MACE-MPA-0 (machine-learned potential) predicts that Ca₂Ag (I4/mmm) has a softest optical mode frequency at q = 0 (negative if unstable) of 98.37 cm-1. HSE12 gives a film, in (110) orientation, of Sc₂PdCu₂ (approximately 12 Å thick, indexed in the ordered unit cell, with Ag on the outermost Cu sites) a calculated bandgap of 0.0 eV. r²SCAN predicts that LiBa₃SrB₃N₆ (R3̄m) has an electron band mass of 0.40 m_e. r²SCAN+D3(BJ) gives a free-standing 2D crystal of VPt₄S₃Se₇ (Cm) (1-layer) (remark: doubtful) an electron affinity of 4.9 eV.